Simulation summary

1. gas-phase reaction Al(NEtMe)3 + H2O → Al(NEtMe)2(OH) + HNEtMe: ωB97M(2)//PBE0-D3(BJ) (remark: not checked against measurements) reaction enthalpy ΔHr at T = 298 K -53.8 kJ mol⁻¹
2. the reaction MoCp(CO)* → Mo(Cp)* + CO* on Mo(110): rev-vdW-DF2 (remark: this method missed its lab check; close to its periodic image, so may depend on the cell's size) activation energy from the adsorbed reactant 1.07 eV
3. gas-phase ion-pair formation e⁻ + GeMe(NMe2) → GeMe⁺ + NMe2⁻ + e⁻: B2GP-PLYP-D3(BJ)//ωB97X-D3(BJ) (remark: not checked against measurements) 0 K thermochemical limit for the reaction 9.85 eV
4. polar orthorhombic ZrO2 with Ce substituting for 6.25% of the cations, (111) film, +1% biaxial strain, one Zr30Ce2O64 SQS: DFT-PBEsol (remark: not checked against measurements) mean static dielectric constant at fixed strain 29.0, through-thickness static dielectric constant at fixed strain 28.4, mean optical dielectric constant 5.67, static dielectric constant for E ∥ a (long axis), clamped cell 24.3, strain-clamped static dielectric constant εbb 31.6, polar-axis (c) static dielectric constant, strain-clamped 31.2
5. α-cristobalite SiO2(101) with a single-silanol density of 4.9 nm⁻², band of the Hf-N stretch of N bonded to two C and Hf (mixed with the rock of CH3 bonded to C; skeletal bend at N bonded to two C and Hf; the highest in wavenumber of 3 such; one mode per cell) at the reacting site after the step O-H* + Hf(NEtMe)4 → O-Hf(NEtMe)3* + HNEtMe, 1.6 nm² surface cell: rev-vdW-DF2 (remark: such values missed their lab check in r2SCAN+rVV10; the product may have lower forms) harmonic normal-mode frequency 562 cm-1
6. aqueous conversion of [TiO(H3PO4)(H2O)4]²⁺ (octahedral, singlet, ligand bound by 1 phosphoryl O, protonated at phosphoryl O ×3) to [TiO(H3PO4)(H2O)5]²⁺ (pentagonal bipyramidal, singlet, ligand bound by 1 phosphoryl O, protonated at phosphoryl O ×3), balanced by liquid water; ligand, in any protonation state: phosphate: ωB97M-V/SMD//B3LYP-D4 with 12 explicit outer waters and a learned potential's vibrations (remark: not checked against measurements; unsure by about 10 kJ/mol) standard ΔG at 25 °C 42.0 kJ mol⁻¹
7. HfF4 in the amorphous phase, ligand transfer F* + SiCl4 → Cl* + SiFCl3, which hands Cl to a top Hf atom (originally bonded to 6 F), 1.39 nm² supercell: r2SCAN+rVV10 (remark: one site of one small amorphous model) length of the newly formed Cl-Hf bond in the product 2.32 Å
8. the gas-phase dissociative ionization e⁻ + GaH2(OH2) → GaH2⁺ + H2O + 2 e⁻: CCSD(T)//ωB97X-D3(BJ) (remark: not checked against measurements) 0 K thermochemical limit for the reaction 7.37 eV
9. the gas-phase dissociative electron attachment e⁻ + 4-MeOC6H4NH2 → C7H8NO (SMILES COc1ccc([NH])cc1) + H⁻, parent molecule: 4-methoxyaniline: B2GP-PLYP-D3(BJ)//ωB97X-D3(BJ) (remark: not checked against measurements; spin-contaminated) 0 K thermochemical limit for the reaction 3.31 eV
10. amorphous InGaZnO4 of low density (5.24 g/cm³), O atom (neighbours Ga at 1.83 Å (which has 4 O), In at 2.05 Å (5 O), In at 2.18 Å (6 O)), defect-free, quenched sample 4, 1 eV broadening, energy scale calibrated to ZnO's measured peak: r2SCAN with a full core hole (remark: such values missed their lab check; a learned potential made the glass) O K-edge absorption onset at a cross section of 0.25 Mb 532.01 eV, O K-edge XAS intensity-weighted average energy (IWAE, 528–548 eV) 538.15 eV, O K-edge XAS peak position (1st of 4 peaks) 533.4 eV, absorption peak position E_peak at the O K edge (peak 2 of 4) 535.1 eV, energy position of peak 3 of 4 in the O K-edge absorption spectrum 538.5 eV, O K-edge NEXAFS peak position (4th of 4) 544.9 eV
11. N_O defect in a-In-Ga-Zn-O with a cation ratio of In:Ga:Zn = 1:3:2, O site, d(O–Ga) = 1.84, 1.85 Å and d(O–Zn) = 1.99 Å in the pristine structure, EF = E_CBM, chemical potentials from ½N2 and ½O2: DFT (r2SCAN) (remark: a learned potential made the glass; not checked against measurements, and a related check on crystals missed; a single hole may be bound too weakly; one site in one model) energy required to form the defect in charge state 0 4.41 eV
12. the gas-phase oxygen transfer MoO2(acac)2 + CO → MoO(acac)2 + CO2, acac: acetylacetonate: transition-state theory with Eckart tunneling on ωB97M-V//ωB97X-D3(BJ) (remark: this method missed its lab check on rates; spin-contaminated) log₁₀ reaction probability per collision (100 °C, high-pressure limit) -22.9, log₁₀ reaction probability per collision (200 °C, high-pressure limit) -19.0, log₁₀ reaction probability per collision (300 °C, high-pressure limit) -16.5, log₁₀ reaction probability per collision (400 °C, high-pressure limit) -14.7
13. H interstitial in amorphous In-Ga-Zn-O (In:Ga:Zn = 1:1:2), one H–Zn bond (1.63 Å) and one H–In bond (1.87 Å), first O neighbour of H at 2.48 Å, defect in the -1 charge state: DFT (r2SCAN) (remark: a learned potential made the glass; this method's wavenumbers just missed their lab check) highest H vibrational frequency in the harmonic approximation 1642 cm-1, H Bader charge -0.42 e
14. [Y(OH)3(H2O)4] species in an aqueous medium, capped octahedral, singlet: B3LYP-D4/C-PCM with no outer waters O–H bond length of the H with the most positive partial charge 0.970 Å, zero-point energy (ZPE) 340.9 kJ mol⁻¹, Y coordination number 7
15. cleavage of the Si–O bond by HF in water for the Si(OSiH3)(OH)2-OSiH3 cluster model of SiO2, no further explicit waters, etchant at 1 mol/L, an alternative to the lowest path found, associative path: ωB97M-V/SMD//B3LYP-D4 (remark: this method missed its lab check) ΔG‡ at 25 °C (maximum rise in G from the reactants or any prior minimum) 98.6 kJ mol⁻¹
16. an adlayer of CN on Si-terminated TaSi2(10-12), 1.53 nm² cell: optB88-vdW//rev-vdW-DF2 (remark: not checked against measurements; the surface itself rearranges; at best metastable in rev-vdW-DF2) mean formation energy per adsorbate at 9.2 per nm², referenced to CH4(g), NH3(g) and H2(g) 2.29 eV